{"formula": "Si(111) covered with hydrogen except at the reacting site", "case": "band of the Si-Si stretch of SiH bonded to two Cl and Si (mixed with the symmetric Si-Cl stretch of Cl bonded to Si; motion of the slab's own bonds; one mode per cell) at the reacting site after the step SiH2Cl2(g) → SiHCl2* + H* (at two neighbouring top atoms (bare Si and bare Si)), 1.2 nm² supercell", "xc": "r2SCAN+rVV10", "remark": "the product may have lower forms; less sure, as it couples to atoms that were held", "band position (harmonic approximation) [cm^-1]": 432, "harmonic vibrational frequency upon H-to-D isotopic substitution [cm^-1]": 426}
{"formula": "IrSi", "sg": "Pnma", "case": "Re on Ir's site, rich limits set by the pure elements or spontaneous vacancies, ignoring other compounds", "xc": "r2SCAN", "remark": "not checked against measurements", "defect formation energy of dissolved Re, Ir-rich chemical potentials, bulk Re reference [eV]": 1.46, "defect formation energy of dissolved Re, Si-rich chemical potentials, bulk Re reference [eV]": 0.00}
{"formula": "alpha-alumina", "sg": "R-3c", "case": "Cl–Zr defect pair (ClO–ZrAl), lowest formation energy configuration for each q", "xc": "DD-r2SCAN", "remark": "the spin is unsure; the supercell may bias an open shell's anisotropy; not checked against measurements", "strain derivative of the formation energy in charge state 0 under tensile biaxial strain in the (001) plane [meV/%]": -715, "lowest slope of formation energy vs. tensile strain among defect orientations, uniaxial stress along [100], charge 0 [meV/%]": -271, "strain derivative of the defect formation energy for uniaxial stress along [100] (tensile strain positive), charge state 0, maximum over defect orientations [meV/%]": -229}
{"formula": "amorphous InGaZnO_x (In/Ga/Zn molar ratio 1/1/2)", "case": "Zn atom (bonded to 4 O; 2.62 Å from the defect) at interstitial H (charge -1; as H on metal; nearest metals Zn at 1.6 Å, Zn at 1.9 Å, Ga at 2.5 Å, Zn at 2.6 Å and Ga at 3.0 Å)", "xc": "HSE06 on r2SCAN geometries", "remark": "such values missed their lab check; a learned potential made the glass; usually not the lowest form at this charge", "C_Q (e²qQ/h) of ⁶⁷Zn [MHz]": 24.9}
{"formula": "clean Ru(0001) surface", "case": "band of the C-O stretch of CO bonded to W (the higher in wavenumber of 2 such; one mode per cell) at the reacting site before the step W(CO)5* → W(CO)4* + CO* (earlier: W(CO)6 dissociates at its bond to CO), 1.0 nm² supercell", "xc": "r2SCAN+rVV10", "remark": "not checked against measurements", "per-cell infrared absorption intensity for light polarized normal to the surface [km/mol]": 700}
{"formula": "β-Si3N4(0001) with 6.0 × 10¹⁴ Si-H and 6.0 × 10¹⁴ NH cm⁻²", "case": "etch step (*N)2(*NH)SiH + HF(g) + NH3(g) → (*N)2(*NH)SiF + H2(g) + NH3(g) (HF replacing H, with NH3 as the proton's relay), 1.50 nm² supercell", "xc": "r2SCAN+rVV10", "remark": "the saddle covers only part of the step", "transition-state imaginary frequency ν‡ (lower limit) [cm^-1]": 284}
{"formula": "elementary step WO2Cl2* → WOCl2* + O* on the Si termination of tetragonal WSi2(112) at 7.2 nm⁻² H precoverage", "case": "1.24 nm² surface supercell", "xc": "harmonic transition-state theory on optB88-vdW//rev-vdW-DF2", "remark": "the same calculation in rev-vdW-DF2 missed its lab check on clean surfaces' barriers; may be too fast, as any rise to the separated fragments isn't counted", "log10 of the reactive sticking probability at 300 °C, assuming no blocking by the layer": 0.0}
{"formula": "N on O's site near the interface of amorphous SiO2 on amorphous InGaZnO4", "case": "1.3 Å into the amorphous InGaZnO4 from interface 1, at a site bonded to 1 Ga + 2 In", "xc": "HSE06", "remark": "one site in one model; the glass itself may hold the carrier; this method missed its lab check; includes rebonding", "ε_vert(0→-1) − E_VBM(a-InGaZnO4) [eV]": 3.58, "E_relax after vertical transition (0 → -1) [eV]": 1.42, "ε_vert(-1→0) − E_VBM(a-InGaZnO4) [eV]": 0.57, "E_relax after vertical transition (-1 → 0) [eV]": 1.59, "mass-weighted displacement ΔQ between charge states 0 and -1 [amu^½ Å]": 9.7}
{"formula": "Cr in place of Hf at the 180° domain wall on (010) in polar orthorhombic (Pca21) Hf0.5Zr0.5O2", "case": "with the tetragonal pattern reversed and the polar layers in register, which is locally Pbca, cations ordered in planes that alternate along c, charge -1, defect at (0, 0, 0) of the non-polar parent's cell, one defect per 53 Å² of wall", "xc": "r2SCAN on r2SCAN+rVV10 geometries", "remark": "not checked against measurements; uncorrected for its images' field, which can attract the wall", "E_b to the domain wall (positive if attractive) [eV]": 0.013, "absolute energy difference between the two domains [eV]": 0.000}
{"formula": "hydroxylated monoclinic HfO2(-111) surface (2.3 terminal OH/nm², 2.3 bridging OH/nm²)", "case": "surface O atom (bonded to 3 Hf, and to B of the adsorbate; 1.1 Å below the adsorbate-free surface's top heavy atom) beside intact adsorbed BH3, θ = 0.76 nm⁻²", "xc": "r2SCAN+rVV10", "minimum O–Hf bond length [Å]": 2.11, "O-Hf bond length (max) [Å]": 2.31, "surface–adsorbate O–B bond length [Å]": 1.50}
{"formula": "formation of AlCl2* and Cl* from AlCl3* on the Al/Ir-terminated IrAl(110) slab at an initial coverage of 15.6 Ir* per nm²", "case": "1.02 nm² surface supercell", "xc": "RPBE//rev-vdW-DF2", "remark": "an adsorbed state may be short-lived", "activation energy from the adsorbed reactant [eV]": 0.24}
{"formula": "low-density amorphous InGaZnO4 (5.53 g/cm³)", "case": "O atom (neighbours Zn at 1.98 Å (which has 4 O), Zn at 2.00 Å (4 O), In at 2.16 Å (5 O), In at 2.20 Å (6 O)), pristine structure from quench run 7, 1 eV line broadening, absolute energy scale set by the measured peak of ZnO", "xc": "LAK with a full core hole on r2SCAN geometries", "remark": "not checked against measurements; a learned potential made the glass", "O K-edge XAS peak cross-section (1st of 2 peaks) [Mb]": 1.09, "O K-edge XAS peak cross-section (peak 2 of 2) [Mb]": 1.08}
{"formula": "amorphous InGaZnO_x (In/Ga/Zn molar ratio 2/3/1)", "case": "O atom (bonded to 2 Ga and 1 Zn at 1.83 to 1.97 Å), melt-quench model no. 4, without defects", "xc": "r2SCAN with semicore states", "remark": "such values missed their lab check; a learned potential made the glass", "¹⁷O QCC (C_Q) [MHz]": 4.29}
{"formula": "amorphous In-Zn-O with In:Zn = 1:2", "case": "O atom (bonded to 2 In and 2 Zn at 1.92 to 2.26 Å), melt-quench model no. 6, without defects", "xc": "r2SCAN with semicore states", "remark": "such values missed their lab check; a learned potential made the glass", "¹⁷O QCC (C_Q) [MHz]": 2.29}
{"formula": "amorphous InGaZnO_x (In/Ga/Zn molar ratio 1/2/1)", "case": "Zn atom (bonded to 4 O; 3.41 Å from the defect) at an O vacancy holding two H (charge 0; as two H on metals; the missing O was bonded to 2 In, 1 Ga and 1 Zn; nearest metals Zn at 2.1 Å, In at 2.2 Å, Ga at 2.3 Å, In at 2.4 Å and In at 3.3 Å)", "xc": "HSE06 on r2SCAN geometries", "remark": "such values missed their lab check; a learned potential made the glass", "C_Q (e²qQ/h) of ⁶⁷Zn [MHz]": 15.9}
{"formula": "diniobium nitride (Nb2N)", "sg": "P-31m", "case": "interstitial C diffusion, ground state C_N with the N atom pushed out, slow axis [001]", "xc": "PBEsol + harmonic transition-state theory on rescaled r2SCAN geometries and vibrations", "remark": "not checked against measurements; the lowest interstitial has a host atom off its site, which may take a high barrier to reach; in the undisturbed crystal it would dissolve less, bind to vacancies more strongly and perhaps move faster; reaching this path from the most stable site may cost more", "common logarithm of the diffusion constant in m² s⁻¹ at 100 °C": -53.0, "common logarithm of the diffusion constant in m² s⁻¹ at 400 °C": -32.0, "common logarithm of the diffusion constant in m² s⁻¹ at 800 °C": -22.4, "diffusion activation energy Q (from the slope of the Arrhenius plot at 400 °C) [eV]": 3.48, "log10 D_0 (D_0 in m²/s, T = 400 °C)": -6.0}
{"formula": "second intermediate in the aqueous cleavage of the Si-N bond of Si(OH)2F-NHSiH3 (a cluster model of silicon nitride) by HO2⁻ (keeping its O-O bond)", "case": "3 further explicit waters, etchant at 1 mol/L, associative path; at this point: adduct", "xc": "B3LYP-D4/C-PCM", "r(Si–N_leaving) [Å]": 1.946}
{"formula": "Q³ α-cristobalite SiO2(101) surface (4.9 SiOH nm⁻²)", "case": "band of the rock of CH3 bonded to C (the highest in wavenumber of 3 such; 4 modes per cell) at the reacting site after the step O-H* + Mo(NtBu)2(NMe2)2 → O-Mo(NtBu)2(NMe2)* + HNMe2, 1.6 nm² supercell", "xc": "PBEsol", "remark": "not checked against measurements; the product may have lower forms", "per-cell infrared absorption intensity for light polarized normal to the surface [km/mol]": 2.2}
{"formula": "wurtzite AlN", "sg": "P63mc", "case": "Ge on Al's site next to Ge on Al's site, charge -1, spin 1/2, about Cs symmetry, nucleus: Al with 4 N at 1.87 to 1.89 Å, 3.24 Å from the atom with the most spin, mean of 2 alike", "xc": "HSE06", "remark": "this charge is never the stable one; the isotropic part lacks core polarization", "smallest-magnitude principal value of the ²⁷Al hyperfine tensor [MHz]": 8.40, "intermediate-magnitude principal value of the ²⁷Al hyperfine tensor [MHz]": 8.71, "principal ²⁷Al hyperfine coupling of largest magnitude [MHz]": 13.3}
{"formula": "amorphous Al2SiO5", "case": "reaction Al-O + HBr → Al-Br + H-O of one molecule with one Al-O bond, at one 1.92 Å bond picked for a low transition state and for a low product, with the attacked Al bonded to 5 O, and the leaving O to 3 Al at angles of 124° and 127° to the bond", "xc": "r2SCAN on r2SCAN+rVV10 geometries", "remark": "the same calculation in r2SCAN+rVV10 missed its lab check on reaction energies; a learned potential made the glass; other bonds change too; the search is unsure in glasses with a metal", "energy of reaction from the separated gas molecule and glass, negative when energetically favored [eV]": -0.51}
{"formula": "hydrolytic cleavage of the B–N bond of the BN cluster B(NH2)(OH)-NHB(NH2)2 in aqueous solution, aided by H3PO4", "case": "3 additional explicit water molecules, 1 M etchant, associative mechanism", "xc": "r2SCAN-D4/SMD//B3LYP-D4", "remark": "this method missed its lab check; the change with temperature is unreliable; probably overstates the barrier, as another protonated group would leave first", "log10 of the pseudo-first-order Eyring rate constant per bond in s⁻¹ at 80 °C and 1 mol/L etchant": 8.0, "log10 of the pseudo-first-order Eyring rate constant per bond in s⁻¹ at 160 °C and 1 mol/L etchant": 6.8}
{"formula": "amorphous In-Zn-O with In:Zn = 1:5", "case": "Zn atom (bonded to 4 O at 1.95 to 1.99 Å), melt-quench model no. 3, without defects", "xc": "r2SCAN with semicore states", "remark": "such values missed their lab check; a learned potential made the glass", "C_Q (e²qQ/h) of ⁶⁷Zn [MHz]": 20.4}
{"formula": "Si2N2O", "sg": "Cmc21", "case": "Co on Si's site, charge -2, spin 3/2, about C1 symmetry, nucleus: Si with 1 O at 1.56 Å and 3 N at 1.74 to 1.75 Å, 3.13 Å from the atom with the most spin", "xc": "r2SCAN on HSE06 geometries", "remark": "the isotropic part lacks core polarization", "isotropic ²⁹Si hyperfine parameter A_iso [MHz]": -5.19, "anisotropic part b of the silicon-29 hyperfine interaction (where A∥ = a + 2b) [MHz]": -0.59}
{"formula": "hydroxylated rutile SnO2(110), with 4.7 terminal OH and 4.7 bridging OH per nm²", "case": "ordered monolayer of the aminosilane C16H37NSi (O-H* + R-SiMe2(NMe2) → O-SiMe2R* + HNMe2, R = dodecyl), 2.33 molecules per nm², 1 per cell", "xc": "r2SCAN+rVV10 on rev-vdW-DF2 geometries", "remark": "not checked against measurements; sensitive to the slab's thickness", "monolayer formation energy per molecule from the uncoated substrate and the vapor (negative values favorable) [eV]": -1.55}